DFT results

compound  theory  valence offset (film less substrate) [eV]  conduction offset (film less substrate) [eV]
R-3m SrCN2 (01-12)/P-43m Cu3VSe4 (110) heterointerface  r²SCAN+rVV10 with HSE06 band edges  -1.17  1.54